According to r2SCAN with half a core hole, the O atom (of those within 4 Å) whose 1s level changes most at an O vacancy (charge 0) in amorphous In-Ga-Zn oxide (In:Ga:Zn = 1:2:1) (remark: such values missed their lab check; a learned potential made the glass; some sites include a lasting rearrangement of the glass) has a chemical shift of the O K-edge NEXAFS onset from the same atom's defect-free value, mean across 32 sites of -0.31 eV, a defect-induced shift of the O K-edge XAS onset for the same atom (lowest of 32 sites) of -1.21 eV, a defect-induced shift of the O K-edge XAS onset for the same atom (highest of 32 sites) of 0.28 eV, an O K-edge onset shift std. dev. (1σ, 32 sites) of 0.34 eV, a mean change in the oxygen K-edge X-ray absorption onset energy of the same atom on introducing the defect (7 sites coordinated to 2 Ga and 1 Zn) of -0.13 eV and a mean change in the oxygen K-edge X-ray absorption onset energy of the same atom on introducing the defect (3 sites coordinated to 2 In and 1 Ga) of -0.40 eV.
At the LAK with a full core hole on r2SCAN geometries level, an O atom (of a hydroxyl; neighbours Zn at 2.10 Å (which has 4 O), In at 2.18 Å (6 O), In at 2.35 Å (5 O); H at 0.996 Å; 1.0 Å from the defect) at interstitial H (charge +1; as a hydroxyl; nearest metals Zn at 2.2 Å, Zn at 2.5 Å, In at 2.6 Å, In at 2.8 Å and In at 2.8 Å) in amorphous In-Ga-Zn-O (In:Ga:Zn = 1:1:2) (remark: such values missed their lab check; a learned potential made the glass) shows a chemical shift of the O K absorption edge onset vs. the same atom with the defect absent of 1.84 eV and a defect-induced shift of the same atom's O K-edge absorption centroid of 0.87 eV.